Computed values

S-site Sc in free-standing 2H-WS<sub>2</sub> single layer
functional: DFT-HSE06
remark: not checked against measurements
neutral-defect formation energy vs. hcp Sc and α-S: 2.32 eV

(101)-oriented alpha-cristobalite SiO<sub>2</sub> with 4.9 Q3 Si-OH surface sites per nm², band of the Si-O stretch of O bonded to La and Si (mixed with the antisymmetric Si-O stretch of O bonded to La and two Si; one mode per cell) at the reacting site before the step La-O-H* + Hf(NMe2)4 → La-O-Hf(NMe2)3* + HNMe2 (earlier: LaCp3 binds at O-H and loses Cp as CpH, then H2O replaces the grafted group's Cp with OH, releasing CpH (twice)), 1.6 nm² cell
functional: r2SCAN+rVV10
remark: not checked against measurements; other bonds also changed, which the equation doesn't show
infrared intensity per cell for polarization perpendicular to the surface: 110 km/mol

aqueous acid–base equilibrium [Mn(SO<sub>4</sub>)(H<sub>2</sub>O)<sub>5</sub>] ⇌ H⁺ + [Mn(SO<sub>4</sub>)(OH)(H<sub>2</sub>O)<sub>4</sub>]⁻, ligand, in any protonation state: sulfate
functional: r2SCAN-D4/SMD//B3LYP-D4 with 12 explicit outer waters
remark: the same calculation in ωB97M-V/SMD missed its lab check; the method's mean absolute error on like measurements is 2.6 log units
pKa value at 25 °C: 9.6

alpha-quartz GeO2 [P3121], Al on Ge's site next to Si on Ge's site, charge -1, C1 symmetry, local vibrational mode: the 6th highest of 11, in a phonon gap
functional: DFT-r2SCAN
remark: may lie within the host's longitudinal optical band
KE(defect Si)/KE(mode): 0.27
fraction of the mode's kinetic energy on an O atom 1.64 Å from the defect's Si (larger fraction of 2 such atoms): 0.18
fractional contribution to the mode's kinetic energy from the smaller contributor of 2 oxygen atoms 1.64 Å from the defect's silicon: 0.10
KE(defect Al)/KE(mode): 0.10
fractional contribution to the mode kinetic energy from a Ge atom in the neighbourhood of the defect: 0.09
fraction of the mode's kinetic energy on an O atom 1.75 Å from the defect's Al (larger fraction of 2 such atoms): 0.04

clean Mo(110) surface, band of the antisymmetric deformation of CH3 bonded to two Mo and Pt (the lower in wavenumber of 2 such; one mode per cell) at the reacting site after the step Pt(MeCp)Me3 → Pt(MeCp)Me2* + Me*, 1.1 nm² cell
functional: rev-vdW-DF2
remark: not checked against measurements; other bonds also changed, which the equation doesn't show; the product may have lower forms
infrared intensity per cell for polarization perpendicular to the surface: 0.6 km/mol

a 5-atom Mn cluster on hydroxylated monoclinic HfO2(-111), with 2.3 terminal OH and 2.3 bridging OH per nm², lowest form found, unreacted with the surface
functional: r2SCAN+rVV10
remark: this method missed its lab check; rests on an intact structure that is metastable against reacting with the surface
energy per atom to break the cluster up completely into isolated adatoms on the surface: 0.61 eV
energy required to detach a single atom from the cluster onto the bare surface as an isolated adatom: 0.68 eV
energy released per atom on forming the adsorbed cluster from free gas-phase atoms (positive if exothermic): 1.97 eV
energy required to break up into separate 3- and 2-atom clusters on the surface: 0.63 eV

freestanding (-111)-oriented monoclinic Hf<sub>0.5</sub>Zr<sub>0.5</sub>O<sub>2</sub> (P21/c) thin film with a thickness of 6 cation layers, Hf and Zr in alternate planes, with 2 H2O taken up on each face, doped with 1 Ge for Hf per 44 Å² cell, dopants in the second cation layer at the face with the higher vacuum level before doping
functional: r2SCAN+rVV10
remark: not checked against measurements; sensitive to the arrangement of H; the k-mesh can miss a band edge
ionization potential, face with the higher vacuum level before doping: 6.52 eV
ionization potential, face with the lower vacuum level before doping: 6.47 eV
electron affinity at the face with the higher pre-doping vacuum level: 2.52 eV
EA of the face with the lower vacuum level before doping: 2.46 eV
computed E<sub>gap</sub> (counting any surface states): 4.01 eV

low-density non-crystalline InGaZnO<sub>4</sub> (mass density 5.53 g/cm³), Ga atom (with a share of the trapped electrons; neighbours O at 1.87, 1.87 and 2.04 Å; nearest metal Zn at 2.40 Å; 1.45 Å from the defect) at an O vacancy with one H 2.7 Å away (charge -1; as H on metal; the missing O was bonded to 1 Ga and 2 Zn; the metals nearest to the vacant site are Ga at 1.4 Å, Zn at 1.8 Å, Ga at 2.9 Å, Zn at 3.4 Å and Ga at 3.7 Å)
functional: LAK on r2SCAN geometries
remark: such values missed their lab check; a learned potential made the glass; metals trap two of the electrons, and in HSE06 such forms are almost never as stable as charge +1
⁷¹Ga quadrupolar coupling constant C_Q: -30.8 MHz
electric field gradient asymmetry parameter: 0.78

C_O near the a-Al<sub>2</sub>O<sub>3</sub>/a-InGaZn<sub>4</sub>O<sub>7</sub> interface, 0.3 Å into the amorphous Al2O3 from interface 1
functional: HISS
remark: one site in one model; a metastable level in HSE06; includes a wider rearrangement of the stack; the same calculation in HSE06 missed its lab check
thermodynamic charge-state transition energy (+4/+3) measured from the valence band top of amorphous InGaZn<sub>4</sub>O<sub>7</sub>: 2.69 eV
thermodynamic charge-state transition energy (+3/+2) measured from the valence band top of amorphous InGaZn<sub>4</sub>O<sub>7</sub>: 2.45 eV
thermodynamic charge-state transition energy (-1/-2) measured from the valence band top of amorphous InGaZn<sub>4</sub>O<sub>7</sub>: 3.03 eV

amorphous In-Ga oxide (In:Ga = 1:5), In atom (bonded to 4 O and 1 H; to 4 O without the defect; 1.92 Å from the defect) at an O vacancy with one H 2.8 Å away (charge -1; as H on metal; the missing O was bonded to 3 Ga; the metals nearest to the vacant site are Ga at 1.5 Å, Ga at 1.7 Å, Ga at 2.2 Å, Ga at 3.2 Å and Ga at 3.3 Å)
functional: DFT-r2SCAN
remark: such values missed their lab check, which had only other elements; a learned potential made the glass; metals trap two of the electrons, and in HSE06 such forms are almost never as stable as charge +1
C_Q(¹¹⁵In): 260 MHz
electric field gradient asymmetry parameter: 0.82

Ta(NMe2)5 adsorbed on Ge(100)-(2×1), with one OH and one H on each dimer, and every OH on the same side of the row, coverage 0.78 per nm², intact
functional: ωB97M-V//r2SCAN+rVV10
remark: not checked against measurements; at best metastable, as a reacted form is lower in r2SCAN+rVV10
E<sub>slab</sub>+ads − E<sub>slab</sub> − E<sub>ads</sub>,free: -1.17 eV

4H-silicon carbide [P6<sub>3</sub>mc], C-site Cl adjacent to Si-site B, 4H polytype, charge +1, spin 1/2, on the hexagonal site of C and the quasi-cubic site of Si, about C1 symmetry, nucleus: B with 3 C at 1.64 to 1.65 Å, part of the defect, 3.96 Å from the atom with the most spin
functional: DFT-HSE06
remark: in a test radical the isotropic part was over 25% off the all-electron value
a<sub>iso</sub>(¹¹B): 2.48 MHz
dipolar hyperfine coupling T of ¹¹B (A∥ = a<sub>iso</sub> + 2T): 1.43 MHz

freestanding (100)-oriented film of rocksalt GaN (Fm-3m, 8 cation layers thick), 2×2 cell, with 2 H2O taken up on each face per 36 Å² cell
functional: r2SCAN on r2SCAN+rVV10 geometries
remark: the same calculation in r2SCAN+rVV10 missed its lab check; it may have no barrier to the lower form; only metastable
E<sub>surf</sub> (mean of both faces, relative to the crystal and free H2O at 0 K): -1.43 J/m²
reaction energy per H<sub>2</sub>O taken up by the bare film (negative if exothermic): -2.796 eV

HfZrO4 [Pc], N on O's site next to Ti on Hf's site, polar orthorhombic phase, Hf and Zr in alternate (001) planes, charge 0, spin 1/2, on the O site with 2 Hf and 1 Zr at a mean 2.11 Å, about C1 symmetry, nucleus: O with 2 Hf at 2.03 to 2.16 Å and 1 Zr at 2.16 Å, 2.69 Å from the atom with the most spin
functional: DFT-HSE06
remark: this charge is never the stable one
l = 1 component of the spin population in the atom's PAW sphere: 0.032 electrons

titanium [P6<sub>3</sub>/mmc], Ti-site Mo at the energy barrier top for 1/3[-12-10] shear on (10-10)
functional: DFT-r2SCAN
remark: this method probably overstates the magnetism
μ(Mo) at the nearest site to the fault plane: 0.13 μB
magnetic moment of Mo far from the fault: 0.01 μB

tantalum mononitride [P-62m], N-site Os
functional: PBEsol on r2SCAN geometries
remark: not checked against measurements; may not be converged with the cell's size
defect formation energy of dissolved Os, chemical potentials set by bulk Os and N<sub>2</sub>: 8.97 eV

Ir(111), with a quarter layer of O in fcc hollows (2×2), band of the bend of CH bonded to two C and Ir (mixed with the C-C stretch of CH bonded to two C and Ir; the 4th highest in wavenumber of 6 such; one mode per cell) at the reacting site after the step RuCp2 → Ru(C5H5)* + C5H5*, 1.0 nm² cell
functional: rev-vdW-DF2
remark: not checked against measurements; the product may have lower forms
infrared intensity per cell for polarization perpendicular to the surface: 0.4 km/mol

Nb_3/GaAs(110) (clean surface), lowest form found, unreacted with the surface
functional: r2SCAN+rVV10
remark: this method missed its lab check; an atom lies within the surface; rests on an intact structure that is metastable against reacting with the surface; the flat form isn't level
energy required to detach a single atom from the cluster onto the bare surface as an isolated adatom: 2.58 eV

zinc-blende GaP [F-43m], Te on P's site next to a vacancy of Ga, charge -1, spin 1/2, about Cs symmetry, nucleus: Ga with 4 P at 2.35 to 2.38 Å, 2.35 Å from the atom with the most spin
functional: r2SCAN on HSE06 geometries
remark: the isotropic part lacks core polarization; in a test radical the isotropic part was over 25% off the all-electron value
⁶⁹Ga isotropic hyperfine coupling: -41.4 MHz
⁶⁹Ga anisotropic hyperfine parameter b (A∥ = a + 2b): -1.30 MHz

reaction CH4* → CH3* + H* on Si-terminated C54-TiSi2(111) precovered with 10.3 CH3 per nm², 1.36 nm² cell
functional: harmonic transition-state theory on r2SCAN+rVV10//rev-vdW-DF2
remark: the same calculation in rev-vdW-DF2 missed its lab check on clean surfaces' barriers; the surface itself rearranges; the layer rearranges into a lower form than its reference; the layer has a lower arrangement that the search missed; the barrier may be too high, as the path starts above the reactants' lowest state; counts from the reactant's rearranged layer; the top may be too high, as its layer is in a higher form than the reactant's; may include a further rebuilding of the surface
log10(k<sub>f</sub>/s⁻¹) at 200 °C: -25.0
log10(k<sub>f</sub>/s⁻¹) at 300 °C: -19.0
log10(k<sub>f</sub>/s⁻¹) at 400 °C: -14.8

HfO2 on Si(001), Si atom (bonded to 1 N at 1.83 Å and 3 Si at 2.34 to 2.47 Å; bonded to the added N; 1.7 Å into the Si from the interface) at a Si dangling bond (backed by three Si) with N in place of the Si (charge 0; 1.0 Å into the Si from the interface) in a stack
functional: r2SCAN ΔSCF on HSE06 geometries
remark: atoms' shifts narrowly missed their lab check; one small model of the interface; the frozen core made Si's shifts 12% too large in test molecules
XPS binding-energy shift of Si 2p from the same atom's defect-free value: 0.93 eV

GaP (F-43m) at 6.25% Sn occupancy of the Ga site (1.5×10²¹ Sn atoms per cm³), periodic array of neutral dopants, at the undoped r2SCAN lattice, no spin-orbit coupling
functional: TASK on r2SCAN geometries
remark: not checked against measurements
unfolded spectral weight at the Fermi wave vector k<sub>F</sub>: 72 %
site-projected band weight on Sn (Fermi surface): 16 %
projection of the pristine host band onto the atom the dopant replaces, at the Fermi surface: 3.7 %

θ-aluminium oxide [C2/m], Fe diffusing interstitially, path: the lowest for long-range travel along one line, charge +1
functional: DFT-r2SCAN
remark: the supercell may bias an open shell's anisotropy; not checked against measurements
E<sub>m</sub>(ΔV/V<sub>0</sub> = -1.5%, hydrostatic strain): 0.252 eV
E<sub>m</sub>(ΔV/V<sub>0</sub> = +1.5%, hydrostatic strain): 0.245 eV
hopping barrier for (001) biaxial strain of -2%: 0.225 eV
hopping barrier for (001) biaxial strain of +2%: 0.253 eV
hopping barrier at ε = -1% under uniaxial stress σ ∥ [100]: 0.255 eV
hopping barrier at ε = +1% under uniaxial stress σ ∥ [100]: 0.243 eV

interstitial O near the interface of Al2O3 on Si(001), 0.7 Å into the Si from interface 2, the lower (001) face of Si against Al2O3, bonded to 2 Si at charge 0
functional: DFT-HSE06
remark: one site in one model; shallow levels aren't counted
most stable charge state over the full Si bandgap: 0.00 e